DFT results

Task: estimate the HSE06 result for Ga5Se6 in P-3.
Answer: calculated energy gap 1.22 eV

Q: What does HSE06 give for Na2CaNb4O8 in P2/c?
A: The calculated energy gap is 2.21 eV.

Q: What does G0W0 with spin-orbit coupling give for BeWN2 in R3m?
A: The calculated energy gap is 1.61 eV.

Task: estimate the DD-r²SCANH result for brannerite-type MgV2O6 in C2/m, monoclinic.
Answer: calculated energy gap 4.83 eV

Task: estimate the rev-vdW-DF2 result for Ge2Si2BrCl in P-3m1, trigonal.
Answer: calculated energy gap 0.55 eV

Task: estimate the r2SCAN result for Fe5Co4Al in P4/m, tetragonal.
Answer: calculated energy gap 0.00 eV

Q: What does PBEsol give for Ti4TaB4N3 in P-3m1?
A: The calculated energy gap is 0.00 eV.

Measurements on PbCO3 (Pnma) find a band gap of 4.4 eV.
Q: What does HSE06 give for PbCO3 in P3_221, trigonal?
A: The calculated energy gap is 4.87 eV.